DFT results

formula & space group & case & method & remark & result \\
\hline
NbMoAs$_{2}$ & Imm2, #44 & - & r²SCAN & - & DOS within ~0.2 eV of E$_{F}$ 0.468 states/eV per atom; Fermi velocity averaged over the Fermi surface 4.384 10⁵ m/s \\
Al$_{2}$AsN & Cm, #8 & - & MACE-MPA-0 (machine-learned potential) & doubtful: it relaxed to a cell whose proportions differ from the given one's by over 8% & enthalpy of formation -0.69 eV/atom \\
Ti$_{4}$NiPt$_{3}$Si$_{4}$ & P$\bar{4}$3m, #215 & - & GGA-PBE & doubtful & hole effective mass m$_{h}$* harmonically averaged over directions 0.825 m_e \\
ordered In$_{0.25}$Ga$_{0.75}$S & P3m1, #156 & Zn$_{\mathrm{Ga}}$ center (site 2 of 3), 1 in 12 & revPBE+D3(BJ) & doubtful & total magnetization of the cell 0.474 Bohr magnetons; highest spin moment of any atom 0.029 Bohr magnetons \\
Li4Al3GaO8 & C2 & - & HSE06@PBE & - & computed energy gap 5.83 eV \\
HfTiC & R3m, #160 & - & GGA-PBEsol & - & average volume per atom 14.4 Å3/atom \\
SnHf$_{2}$SiO$_{8}$ & Imm2, #44 & - & GGA-PBE & - & polycrystalline longitudinal sound velocity 6.549 km/s; transverse sound velocity v$_{t}$ of the polycrystalline aggregate 3.533 km/s; elastic-constant Debye temperature T$_{D}$ 519.2 K \\
NiTeSe & P3m1, #156 & (11$\bar{2}$0) facet, 3.7 Å film & GGA-PBE & doubtful: it includes the strain energy of another functional's geometry & surface energy 0.40 J m-2 \\